First-principles data

interstitial F at the Σ5 (310)[001] symmetric tilt grain boundary in CsCl-type RuAl, 1.18 solute atoms per nm² / RPBE (remark: not checked against measurements) / ΔE_seg, most stable site, referenced to the like site in bulk RuAl (negative for binding) -2.63 eV